Computed values

When ruthenium interstitial in amorphous ZrO2 (charge +4, mean over cells' lowest sites) is calculated with r2SCAN (remark: a learned potential made the glass), the Bader effective charge of Ru, positive for electron loss is 1.83 e and the total spin moment of the cell is 2 μB.

We ran r2SCAN on r2SCAN+rVV10 geometries on a surface Ru atom (bonded to 2 H and 9 Ru; level with the adsorbate-free surface's top heavy atom) beside the adsorbed product of the step SiH2* → SiH* + H* (earlier: SiH4 dissociates at its bond to H, then the fragment gives H to the face) on pristine Ru(0001) (coverage 0.99 per nm²) (remark: one H had left the Si atom beforehand, which the equation doesn't show; the product may have lower forms) and found that its ground-state Bader charge of Ru is 0.09 e and its final-state Bader charge of Ru, including the core-hole charge is -0.21 e.

We ran r2SCAN on r2SCAN+rVV10 geometries on a surface Ru atom (bonded to 6 Al and 4 Ru, and to 2 C of the adsorbate; 0.2 Å above the adsorbate-free surface's top heavy atom; one of 2 alike) beside intact adsorbed aniline on pristine RuAl(110) (coverage 1.00 per nm²) and found that its ground-state Bader charge of Ru is -1.41 e and its final-state Bader charge of Ru, including the core-hole charge is -1.33 e.

When an interstitial Ru atom in phosphosilicate glass with P/Si ratio 1/8 (charge +1, mean over cells) is calculated with r2SCAN (remark: the glass is a bond-switching model), the Bader net charge q_B of Ru at the initial site of the migration path is 0.80 e, the N↑ − N↓ in the initial state of migration is 3 μB, the d_NN(Ru) in the initial state of migration is 2.16 Å and the strain energy of the glass in the initial state of migration is 0.36 eV.

We ran r2SCAN on Ru substituting for W in amorphous Ta40W35Si25 (mean over sites) (remark: a learned potential made the glass) and found that its Bader effective charge of Ru, positive for electron loss is -1.08 e, its atoms-in-molecules (AIM) volume of Ru is 17.9 Å³, its atomic magnetic moment of Ru is 0.0 μB and its shortest interatomic distance from Ru is 2.40 Å.

We ran r2SCAN on ruthenium interstitial in amorphous Ta39Al14N47 (relaxed from the largest voids, mean over sites) (remark: a learned potential made the glass) and found that its Bader charge of Ru at the transition state of the easiest hop is -0.17 e, its V_B(Ru) at the TS of the lowest-E_a hop is 17.8 Å³, its magnetic moment of Ru at the saddle point of the lowest-barrier hop is 0.0 μB and its Ru nearest-neighbor distance in the transition state of the easiest hop is 2.15 Å.

When a Ru substitutional in aluminum (Al) (Fm-3m) (108-site supercell) is calculated with r2SCAN, the QTAIM atomic charge q(Ru) is -3.20 e, the shortest Ru-Al interatomic distance is 2.76 Å, the offset Δr(Ru) from the lattice site is 0.00 Å, the number of nearest neighbors of the Ru atom is 12, the relaxation volume ΔV_rel is -8.9 Å³ and the average principal value of the force-dipole tensor is -5.2 eV.

We ran r2SCAN on ruthenium interstitial in amorphous Hf2Si2O5N2 (charge +1, mean over cells) (remark: a learned potential made the glass) and found that its Bader net charge q_B of Ru at the top of the migration barrier is 0.66 e, its net spin moment at the migration saddle point is 1 μB, its nearest-neighbour distance of Ru at the migration saddle point is 2.13 Å and its transition-state strain energy of the glass matrix for migration is 2.26 eV.